First-principles data

[r2SCAN+rVV10 on r2SCAN geometries] bismuth interstitial in hydrogenated silicon nitride glass (SiN:H), 20 at.% hydrogen, q = +2 e, Fermi level in mid-gap, arithmetic mean over the global-minimum sites of the cells (remark: not checked against measurements; the glass is a bond-switching model; the guest binds to a flaw of the glass in some cells): solution energy (against bulk Bi) = 3.48 eV, solution energy (against a free Bi atom) = 0.93 eV
[DFT (r2SCAN)] TiB2 (space group P6/mmm), rhodium-on-titanium substitution (Rh_Ti), chemical potentials bounded by the elemental phases or spontaneous vacancy formation, competing compounds not considered (remark: not checked against measurements; may not be converged with the cell's size): solution energy (Ti-rich, Rh from bulk Rh) = 4.67 eV, solution energy (B-rich, Rh from bulk Rh) = 1.30 eV
[DFT (r2SCAN)] WC (space group P-6m2), germanium-on-carbon substitution (Ge_C), chemical potentials bounded by the elemental phases or spontaneous vacancy formation, competing compounds not considered (remark: not checked against measurements): solution energy (W-rich, Ge from bulk Ge) = 4.38 eV, solution energy (C-rich, Ge from bulk Ge) = 4.84 eV
[optB86b-vdW on r2SCAN geometries] TiTaN2 (space group I4_1/amd), cadmium-on-tantalum substitution (Cd_Ta), ordered alloy (remark: not checked against measurements): solution energy (against bulk Cd and bulk Ta) = 4.01 eV
[r2SCAN+rVV10 on rescaled r2SCAN geometries] Ti2CN (space group I4_1/amd), one F atom captured by the Ti monovacancy, F in a Ti vacancy surrounded by 5 Ti and 1 C, C host atoms displaced from ideal sites, vacancy creation included, F supplied from F2 gas, removed Ti to pure Ti (remark: not checked against measurements): solution energy (without zero-point energy) = 2.82 eV, solution energy (with zero-point energy from r2SCAN) = 2.84 eV
[DFT (r2SCAN)] PtAl2 (space group Fm-3m), Na on Al's site, rich limits set by the pure elements or spontaneous vacancies, ignoring other compounds (remark: not checked against measurements): solution energy (Pt-rich, Na from bulk Na) = 0.48 eV, solution energy (Al-rich, Na from bulk Na) = 1.93 eV
[DFT (r2SCAN)] Ta4N5 (space group I4/m), magnesium-on-tantalum substitution (Mg_Ta), chemical potentials bounded by the elemental phases or spontaneous vacancy formation, competing compounds not considered (remark: not checked against measurements): solution energy (Ta-rich, Mg from bulk Mg) = -0.14 eV, solution energy (N-rich, Mg from bulk Mg) = -2.10 eV
[optB86b-vdW on r2SCAN geometries] Zr (space group P6_3/mmc), substitutional osmium (Os_Zr) (remark: not checked against measurements): solution energy (against bulk Os) = 0.30 eV
[DD-PBE0 on r2SCAN geometries] interstitially incorporated Ru in amorphous WO3, q = +2 e, Fermi level in mid-gap, arithmetic mean over the global-minimum sites of the cells (remark: not checked against measurements; a learned potential made the glass; the glass settled further in some cells; this method may prefer other sites): solution energy (against a free Ru atom) = -7.12 eV
[r2SCAN+rVV10] TiSi2O6 in non-crystalline form, one NO molecule, most stable site in a single supercell, center 2.79 Å from the nearest unperturbed host atom, shortest guest–host distance d(N–Ti) = 2.64 Å (remark: not checked against measurements; a learned potential made the glass; the search can miss sites where the gas takes an electron or reacts): solution energy (from the free gas, negative if bound) = -0.45 eV, zero-point correction to the solution energy = 0.04 eV
[RPBE on rescaled r2SCAN geometries] Ni2Si (space group Pnma), chlorine interstitial defect (Cl_i), energetically preferred site, Cl with 4 Ni and 2 Si neighbors, referenced to Cl2 gas (remark: not checked against measurements; the small cell strains the interstitial, raising its energy): solution energy (without zero-point energy) = 5.80 eV, solution energy (with zero-point energy from r2SCAN) = 5.83 eV
[RPBE on r2SCAN geometries] an extra Al atom in amorphous W2N, relaxed from the largest voids, mean over sites (remark: not checked against measurements; a learned potential made the glass; the glass settled further at some sites; an estimate, as the glass settled further at some sites): solution energy (against bulk Al) = 0.11 eV